Computed values

Task: estimate the r²SCAN result for ScPdSn [P-62c].
Answer: average QTAIM charge of Sc 1.58 e, average QTAIM charge of Pd -1.33 e and average QTAIM charge of Sn -0.25 e

Task: estimate the r²SCAN result for SrMn₄P₂ [Cmmm].
Answer: average QTAIM charge of Sr 1.46 e, average QTAIM charge of Mn 0.34 e and average QTAIM charge of P -1.40 e

Task: estimate the r²SCAN result for Sr₅MgZn₄ [P4/mmm].
Answer: average QTAIM charge of Sr 1.21 e, average QTAIM charge of Mg -0.91 e and average QTAIM charge of Zn -1.28 e

Task: estimate the r²SCAN result for YMg₄Ag [Pmma].
Answer: average QTAIM charge of Y 1.30 e, average QTAIM charge of Mg 0.68 e and average QTAIM charge of Ag -3.68 e

Q: What does r²SCAN give for CaCuZn₁₁ [C2/m]?
A: The average QTAIM charge of Ca is 1.35 e, the average QTAIM charge of Cu is -0.32 e and the average QTAIM charge of Zn is -0.09 e.

Q: What does r2SCAN+U give for CuMgAs₂O₇ [P2₁/c]?
A: The average QTAIM charge of Cu is 1.33 e, the average QTAIM charge of Mg is 1.79 e, the average QTAIM charge of As is 2.88 e and the average QTAIM charge of O is -1.27 e.

Q: What does r²SCAN give for Ti12ZnSn3 [Pmmm]?
A: The average QTAIM charge of Ti is 0.59 e, the average QTAIM charge of Zn is -1.63 e and the average QTAIM charge of Sn is -1.81 e.

Task: estimate the r2SCAN+U result for CsNaFeO₃ [Cmcm].
Answer: average QTAIM charge of Cs 0.82 e, average QTAIM charge of Na 0.88 e, average QTAIM charge of Fe 1.83 e and average QTAIM charge of O -1.17 e

Task: estimate the r²SCAN result for Ca2Mg7 [R-3m].
Answer: average QTAIM charge of Ca 1.30 e

Task: estimate the r2SCAN+U result for Li₂CoCr₂O₆ [C2/m].
Answer: average QTAIM charge of Li 0.91 e, average QTAIM charge of Co 1.46 e, average QTAIM charge of Cr 1.94 e and average QTAIM charge of O -1.19 e

Q: What does r²SCAN give for NaSrPaO4 [Imma]?
A: The average QTAIM charge of Na is 0.90 e, the average QTAIM charge of Sr is 1.59 e, the average QTAIM charge of Pa is 2.87 e and the average QTAIM charge of O is -1.34 e.

Task: estimate the r²SCAN result for NH4AlBP2O8(OH) [P21/c].
Answer: average QTAIM charge of N -1.16 e, average QTAIM charge of H 0.53 e, average QTAIM charge of Al 2.62 e, average QTAIM charge of B 2.46 e, average QTAIM charge of P 3.91 e and average QTAIM charge of O -1.60 e